Simulation summary

r2SCAN+rVV10 run on carbon-doped oxide (SiCOH) with one CH3 for every three Si (amorphous Si₃₀C₁₀O₅₅H₃₀ model), reaction Si-O + CH3OH → Si-OCH3 + H-O of one molecule with one Si-O bond, after reaction at a typical 1.62 Å bond between the Si under attack (4 O neighbors) and the leaving O (2 Si neighbors, bond angle 136°) (remark: the glass is a bond-switching model) finished: distance from the attacked Si to the leaving O = 3.64 Å, distance from the attacked Si to the molecule's O = 1.62 Å, distance from the molecule's O to the transferred H = 1.49 Å, distance from the leaving O to the transferred H = 0.99 Å
r2SCAN+rVV10 run on amorphous SiO2 with one OH group to six Si (modelled as Si36O75H6), reaction Si-OH + H2S → Si-SH + H2O of one molecule with one Si-OH bond, at one 1.62 Å bond picked for a low product, with the attacked Si bonded to 4 O, and the leaving O to 1 H and 1 Si at an angle of 118° to the bond, with the molecule beside it, before it reacts (remark: the glass is a bond-switching model) finished: distance from the attacked Si to the leaving O = 1.61 Å, distance from the attacked Si to the molecule's S = 4.70 Å, distance from the molecule's S to the transferred H = 1.35 Å, distance from the leaving O to the transferred H = 3.03 Å